| Compound | Symmetry | System | Method | Remark | Result |
|---|---|---|---|---|---|
| Cu1 Ga1 Zr4 | I422 | Cu_Zr⁰ defect, 24-atom cell | r2SCAN+SOC | - | DOS within ~0.4 eV of E_F 0.914 states/eV per atom |
| La2 Ni3 Si4 Zn1 | C222 | Mn_Ni defect (5-fold site), 1 in 9 | r2SCAN | - | DOS within ~0.4 eV of E_F 0.424 states/eV per atom; spin polarization near the Fermi level -3.15 %; net magnetic moment of the simulation cell (spin only) 3.272 μ_B; largest single-site spin moment (m_max) 3.413 μ_B |
| Pt5Se7Te3 | Cm | - | HSE06+D3(BJ) | - | DOS within ~0.4 eV of E_F 0.228 states/eV per atom |
| Pd5 Pt3 Si1 | Imm2 | - | SOGGA | - | DOS within ~0.4 eV of E_F 0.959 states/eV per atom |
| N1 Ti3 Zn1 | Cmcm | C_N defect, 1 in 6 | PBEsol | - | DOS within ~0.4 eV of E_F 0.716 states/eV per atom |
| L12 TiPd3 | - | Co_Pd defect, 1 in 24 | LDA | doubtful | DOS within ~0.4 eV of E_F 0.372 states/eV per atom |
| Al4 Ge2 Y3 | P31m | Al_Ge⁰ defect, 27-atom cell | HSE06 | doubtful: the average over energy may be far from the value at the Fermi level itself, and can even change the other way | DOS within ~0.4 eV of E_F 0.339 states/eV per atom |
| Al1 Mn1 S4 Y1 | Imma | - | PBEsol | not the ground state | DOS within ~0.4 eV of E_F 0.174 states/eV per atom; spin polarization near the Fermi level 60.67 %; largest single-site spin moment (m_max) 4.245 μ_B |
| Co2 Nb3 Ru1 Si3 | Amm2 | - | PBEsol | - | DOS within ~0.4 eV of E_F 0.793 states/eV per atom; spin polarization near the Fermi level -0.76 %; largest single-site spin moment (m_max) 0.269 μ_B; alloy formation enthalpy from the P-62m parent compounds NbRuSi and NbCoSi 6.777 meV/atom |
| In1 Mn1 Ti2 | P4/mmm | - | r2SCAN+SOC | - | DOS within ~0.4 eV of E_F 0.524 states/eV per atom |
| ZrMnZn4 | F-43m | - | PBEsol | - | DOS within ~0.4 eV of E_F 0.416 states/eV per atom; spin polarization near the Fermi level -74.23 %; largest single-site spin moment (m_max) 2.125 μ_B |
| As1 In3 S2 | Immm | Vac_As⁰ defect, 30-atom cell | PBEsol | - | DOS within ~0.4 eV of E_F 0.271 states/eV per atom |
| Al9 Mo3 Ti4 | P4/mmm | Vac_Ti⁰ defect (site 3 of 3), 32-atom cell | vdW-DF-cx | - | DOS within ~0.4 eV of E_F 0.637 states/eV per atom |
| C4 Hf2 Ti1 W1 | R3m | Se_C defect (next to 3 Hf and 3 W), 1 in 16 | HSE06 | - | DOS within ~0.4 eV of E_F 0.177 states/eV per atom |
| Ag1 Al3 Au4 Ca2 | C222 | - | r2SCAN+SOC | - | DOS within ~0.4 eV of E_F 0.393 states/eV per atom |
| Ti3Ag3S8 | R-3m | neutral Ti-on-Ag antisite (4-fold site), 28-atom cell | HSE06 | - | DOS within ~0.4 eV of E_F 0.286 states/eV per atom |
| Ta4Cr3 | Cmmm | W substituting for Ta (15-fold site), 1 in 16 | HSE06 | - | DOS within ~0.4 eV of E_F 0.571 states/eV per atom |
| Y2IrPd3Ga4 | P-4m2 | neutral Pd vacancy (4-fold site), 30-atom cell | r2SCAN+SOC | - | DOS within ~0.4 eV of E_F 0.522 states/eV per atom |
| C1 Sn1 Ti3 | Pm-3m | - | LDA | - | DOS within ~0.4 eV of E_F 1.099 states/eV per atom |
| Ba1 Ga1 Sb3 Sn1 | P2_1/m | - | HSE06 | - | DOS within ~0.4 eV of E_F 0.138 states/eV per atom |
| C1 N3 Nb4 Ta4 | P3m1 | N_i⁰ defect, 48-atom cell | r2SCAN | - | DOS within ~0.4 eV of E_F 0.415 states/eV per atom |
| Co3 Ni1 Ta1 Zr1 | R3m | - | PBEsol+SOC | doubtful: the average over energy may be far from the value at the Fermi level itself, and can even change the other way | DOS within ~0.4 eV of E_F 1.297 states/eV per atom |
| Ba2Ag3Al4Sn | P-4m2 | - | HSE06 | - | DOS within ~0.4 eV of E_F 0.461 states/eV per atom |
| Hf2Zr2N3 | P-1 | C substituting for N (next to 2 Hf and 4 Zr), 1 in 12 | PBEsol | - | DOS within ~0.4 eV of E_F 0.352 states/eV per atom |